First-principles data

orthorhombic HgSnBiAs (No. 24) by HSE06 hybrid DFT (remark: doubtful: it includes the strain energy of another functional's geometry) → energy relative to the composition-weighted average of HgSnAs₂ and HgSnBi₂ in their I4̄2d forms 34.68 meV per atom